{"formula": "ordered Ge0.25Si0.75", "sg": "P3m1", "xc": "DFT-LDA", "volume [Å³/atom]": 20}
{"formula": "BiInAg9Au", "sg": "Pm", "xc": "vdW-DF-cx", "volume [Å³/atom]": 18}
{"formula": "ordered Mg0.5Hg0.5Cl2", "sg": "P-4m2", "case": "external pressure of 2 GPa", "xc": "DFT-LDA", "volume [Å³/atom]": 22}
{"formula": "CdSnO2", "sg": "P4mm", "xc": "r²SCAN+rVV10", "volume [Å³/atom]": 17}
{"formula": "VNbHf2N4", "sg": "C2/m", "case": "+0.8% uniaxial strain parallel to [010]", "xc": "SevenNet-l3i5 (machine-learned potential)", "volume [Å³/atom]": 11}
{"formula": "SnSi3Ge4", "sg": "P-4m2", "xc": "GGA-PBE", "volume [Å³/atom]": 24}
{"formula": "Au4InP", "sg": "F-43m", "xc": "MACE-MPA-0 (machine-learned potential)", "volume [Å³/atom]": 20}
{"formula": "ordered Ge0.5Si0.5O2", "sg": "Cmmm", "case": "under biaxial strain of -3% in the (001) plane", "xc": "WC", "volume [Å³/atom]": 8}